Simulation summary

monoclinic Cl$_3$TlZn [Cc, monoclinic], neutral Cl vacancy (site 3 of 3), 30-atom cell, μ$_i$ = μ$_i$(pure element)
functional: DFT (PBEsol)
formation energy E$_f$: 3.52 eV

CaWO4 [I41/a], (101) surface, 14.2 Å film
functional: r2SCAN meta-GGA
EA: 1.82 eV

tetragonal BaNb$_7$O$_9$ [P4/mmm, tetragonal], Ag substituting for Nb (site 3 of 3), 14.3% Ag doping
functional: PBEsol+DMFT
largest paramagnetic-state d-shell local moment at long times: 0.160 μ_B
largest instantaneous d-shell magnetic moment: 1.581 μ_B

orthorhombic Ca$_2$SrTe$_3$ [Immm, orthorhombic], (0 0 1) facet, 20.4 Å thin film
functional: HSE12+SOC
EA: 2.72 eV

Pd7Ag5 [Pmm2], Pt substituting for Pd (site 1 of 5), 1 in 21
functional: r2SCAN meta-GGA
N(E) within ~0.4 eV of E$_F$: 0.756 states/eV per atom

Ti2Ni12AlGa [I4/mmm]
functional: DFT (PBEsol)
average volume per atom: 11.1 Å³/atom

tetragonal Au$_2$SnSrZn [I$\bar{4}$m2, tetragonal], Cu substituting for Zn, 1-in-5 replacement
functional: DFT-LDA
N(E) within ~0.4 eV of E$_F$: 0.439 states/eV per atom

orthorhombic CP$_2$Sc$_4$ [Pbam, orthorhombic], (0 1 0) facet, 15.5 Å thin film
functional: r2SCAN meta-GGA
surface energy per unit area: 1.70 J m-2

Ti3TaC [C2/m], P substituting for C, 1 in 6
functional: r2SCAN meta-GGA
cell length a: 9.811 Å
cell length b: 4.365 Å
c: 7.969 Å
mean dopant-site bond length (CN = 6): 2.339 Å
change in cell volume per atom: 2.389 %

orthorhombic Sn$_2$Ti [Fddd, orthorhombic]
functional: r2SCAN meta-GGA
E$_{form}$: -0.22 eV per atom

tetragonal Ge$_5$Si$_2$Sn [I$\bar{4}$, tetragonal], Sb substituting for Sn, 1-in-5 replacement
functional: HSE06 hybrid DFT
remark: doubtful: it includes the strain energy of another functional's geometry
substitution energy: 0.89 eV

monoclinic Ag2In2STe2Se [C2, No. 5]
functional: DFT-LDA
remark: doubtful: it includes the strain energy of another functional's geometry
energy relative to the composition-weighted average of Ag$_2$In$_2$STe$_3$ and Ag$_2$In$_2$SSe$_3$ in their C2 forms: 11.43 meV/atom

Ni3Sn [P63/mmc], Ta substituting for Ni, 1 in 18
functional: DFT (PBEsol)
substitution energy: 0.43 eV

In2SSeTe, neutral antisite Se on the Te sublattice in a sheet, 35-atom cell
functional: DFT-LDA
remark: doubtful
work function Φ: 5.44 eV

hexagonal GaNNb$_2$ [P6$_3$/mmc, hexagonal]
functional: HSE06 hybrid DFT
theoretical band gap E$_g$: 0.00 eV

Y2Pt3AuGa4 [P-4m2], neutral Pt vacancy (4-fold site), 30-atom cell
functional: r2SCAN meta-GGA
N(E) within ~0.4 eV of E$_F$: 0.491 states/eV per atom

Np [Pnma], (001) surface, 8.3 Å film
functional: HSE06 hybrid DFT
theoretical band gap E$_g$: 0.00 eV
experiment: bulk Np (Pnma): band gap 0 eV (a metal, no gap)

tetragonal Al$_4$Ca$_2$CuPt$_3$ [P$\bar{4}$m2, tetragonal], neutral Ca-on-Pt antisite defect (4-fold site), periodic cell with 30 atoms
functional: r2SCAN meta-GGA
avg. 1NN radial relaxation around the defect (+ outward, − inward): 0.313 Å
maximum displacement of a host atom from its unrelaxed position: 0.359 Å

orthorhombic Ag$_2$Cu$_7$ [Immm, orthorhombic], (1 1 0) facet, 4.2 Å thin film
functional: EAM (force field)
surface energy per unit area: 1.14 J m-2

L12 Co$_3$Ta, Y substituting for Ta, 1-in-8 replacement
functional: PET-OMat-S (machine-learned potential)
substitution energy: 1.72 eV

monoclinic Cu$_2$OSc$_6$ [P2$_1$/c, monoclinic], neutral Sc vacancy (site 2 of 3), periodic cell with 36 atoms
functional: r2SCAN meta-GGA
maximum displacement of a host atom from its unrelaxed position: 0.241 Å

MgCd6ZnSe8 [I-4m2], Sb substituting for Se (next to 3 Cd and 1 Mg), 1 in 16
functional: r2SCAN+rVV10
remark: doubtful
substitution energy: 2.72 eV

hexagonal AlB$_3$Ir$_6$Y$_2$ [P$\bar{6}$m2, hexagonal]
functional: PET-OMat-S (machine-learned potential)
average volume per atom: 14.6 Å³/atom

monoclinic BaCa$_8$Sr$_4$ [C2/m, monoclinic], (0 0 1) facet, 16.4 Å thin film
functional: r2SCAN meta-GGA
N(E) within ~0.2 eV of E$_F$: 1.217 states/eV per atom